Formula & Space group & Case & Method & Remark & Energy of substitution [eV] \\
\hline
CdZn$_{5}$SeTe$_{5}$ & P3m1 & P-on-Se substitution (PSe), sublattice concentration 1/4 & HSE06 hybrid DFT & doubtful: it includes the strain energy of another functional's geometry & 2.35 \\
La$_{2}$TiRh$_{4}$Si$_{3}$ & C222 & Zn-on-Si substitution (ZnSi) (4-fold site), sublattice concentration 1/9 & r2SCAN+SOC & doubtful: it includes the strain energy of another functional's geometry & 1.28 \\
In5Al2Sb7 & Cm & B substituting for Al (site 1 of 2), 1 in 6 & r2SCAN meta-GGA & - & 2.59 \\
Nb$_{3}$S$_{4}$ & P6$_{3}$/m & Ta-on-Nb substitution (TaNb), sublattice concentration 1/12 & r2SCAN+SOC & doubtful: it includes the strain energy of another functional's geometry & 0.36 \\
Nb$_{5}$Al & C2/m & Cd-on-Al substitution (CdAl), sublattice concentration 1/4 & DFT-LDA & doubtful: it includes the strain energy of another functional's geometry & 1.03 \\
Pd & Fm-3m & Ti substituting for Pd, 1 in 27 & r2SCAN+SOC & - & -3.51 \\
stannite Cu$_{2}$ZnGeSe$_{4}$ & I$\bar{4}$2m & Mn-on-Zn substitution (MnZn), sublattice concentration 1/4 & SevenNet-l3i5+D3(BJ) (machine-learned potential) & - & 0.25 \\
FeAlGe & I4mm & Sn-on-Ge substitution (SnGe), sublattice concentration 1/9 & DFT (PBEsol) & - & 0.96 \\
L10 VIr & - & Sn-on-Ir substitution ($\mathrm{Sn_{Ir}}$), sublattice concentration 1/16 & HSE06 hybrid DFT & - & 0.34 \\
Zr$_{3}$Cu$_{4}$Ge$_{2}$ & P31m & Li-on-Cu substitution (LiCu) (9-fold site), sublattice concentration 1/12 & SevenNet-0 (machine-learned potential) & - & 0.39 \\
SiO2 & P-1 & Be substituting for Si (site 1 of 2), 1 in 12 & r2SCAN meta-GGA & - & 6.43 \\
SrNbNO$_{2}$ & P4mm & Y-on-Sr substitution (YSr), sublattice concentration 1/8 & BEEF-vdW & - & -0.04 \\
Y6ScGaN8 & R-3m & C substituting for N (site 2 of 4), 1 in 24 & r2SCAN meta-GGA & - & 4.18 \\
Co$_{3}$Cu$_{2}$ & Cm & Au-on-Cu substitution (AuCu) (next to 10 Co and 2 Cu), sublattice concentration 1/12 & DFT (PBEsol) & - & 0.42 \\
La$_{2}$C$_{2}$N$_{4}$O & C2/c & Br-on-O substitution (BrO), sublattice concentration 1/6 & HSE06 hybrid DFT & - & 5.55 \\
stannite-type Cu$_{2}$HgSiTe$_{4}$ & - & Sb-on-Te substitution (SbTe), sublattice concentration 1/16 & r2SCAN+SOC & doubtful: it includes the strain energy of another functional's geometry & 0.68 \\
MAX-phase Ta$_{2}$GaC & - & S-on-C substitution (SC), sublattice concentration 1/8 & MACE-MPA-0 (machine-learned potential) & - & 1.19 \\
Ag$_{2}$CuAlSe$_{4}$ & I$\bar{4}$ & In-on-Cu substitution (InCu), sublattice concentration 1/4 & DFT (PBEsol) & - & -1.43 \\
antiperovskite Ti$_{3}$InN & - & Rh-on-In substitution (RhIn), sublattice concentration 1/8 & r2SCAN meta-GGA & doubtful & -1.30 \\
PbZrO3 & Pbam & Hf substituting for Zr, 1 in 8 & SevenNet-0 (machine-learned potential) & - & -0.71 \\
WC-type ZrTe & - & Ca-on-Zr substitution (CaZr), sublattice concentration 1/18 & r2SCAN+rVV10 & - & -0.02 \\
In3AlP4 & I-42m & Pb substituting for In (site 1 of 2), 1 in 12 & HSE06 hybrid DFT & doubtful: it includes the strain energy of another functional's geometry & 1.89 \\
NiAs-type PdTe & - & Cl-on-Te substitution (ClTe), sublattice concentration 1/16 & PET-MAD-S 1.6 (machine-learned potential) & - & -0.11 \\
Ru$_{2}$B$_{3}$ & P6$_{3}$/mmc & Au-on-Ru substitution (AuRu), sublattice concentration 1/16 & DFT (PBEsol) & - & 3.93 \\
palmierite-type Ba$_{3}$V$_{2}$O$_{8}$ & - & Zr-on-vanadium substitution ($\mathrm{Zr_{V}}$), sublattice concentration 1/4 & DFT-LDA & doubtful: it includes the strain energy of another functional's geometry & 2.18 \\
InGaAl2Sb4 & P-42m & Sn substituting for In, 1 in 6 & DFT (PBEsol) & doubtful & 0.14 \\
Sr$_{8}$Pd$_{5}$Au & I$\bar{4}$ & Ca-on-Sr substitution (CaSr) (next to 1 Au and 2 Pd), sublattice concentration 1/16 & MACE-MPA-0 (machine-learned potential) & - & -0.03 \\
Mg$_{2}$SnSiP$_{4}$ & I$\bar{4}$ & Ge-on-Sn substitution (GeSn), sublattice concentration 1/8 & DFT (PBEsol) & - & 0.04 \\
Y$_{3}$RhIn$_{2}$Al$_{3}$ & P31m & Si-on-Al substitution (SiAl), sublattice concentration 1/9 & r2SCAN meta-GGA & - & 0.24 \\
WMo$_{3}$Se$_{6}$Te$_{2}$ & Pmm2 & Sb-on-Te substitution (SbTe), sublattice concentration 1/4 & rev-vdW-DF2 & doubtful: the cell isn't fully relaxed & 1.20 \\
2H-MoSe$_{2}$ & P6$_{3}$/mmc & Na-on-Mo substitution (NaMo), sublattice concentration 1/8 & r2SCAN+D3(BJ) & - & 4.38 \\
Y$_{12}$In$_{3}$Al & P4/mmm & Zn-on-In substitution (ZnIn) (site 2 of 2), sublattice concentration 1/6 & PET-OMat-S (machine-learned potential) & - & 0.99 \\